Crystal & System & Functional & Remark & Result \\
\hline
MoO2Cl2(ads) → MoO2Cl(ads) + Cl(ads) on Mo(110) at a C2H5 precoverage of 3.6 nm⁻² & 1.12 nm² cell & optB88-vdW//rev-vdW-DF2 & the same calculation in rev-vdW-DF2 missed its lab check on clean surfaces' barriers; the layer rearranges into a higher form than its reference, and a lower one may exist; it may split as it lands; no saddle, and the path may rise further & barrier along the proposed path, relative to the adsorbed reactant 0.28 eV \\
reaction Al(dmap)I2* → Al(dmap)I* + I* on Al-terminated NiAl(100) & dmap: 1-dimethylamino-2-propoxide & r2SCAN+rVV10//rev-vdW-DF2 & the same calculation in rev-vdW-DF2 missed its lab check; no saddle, as the path falls straight to the products & barrier along the proposed path, relative to the adsorbed reactant 0.05 eV; maximum energy along the proposed reaction path, relative to the gas-phase reactant -3.03 eV \\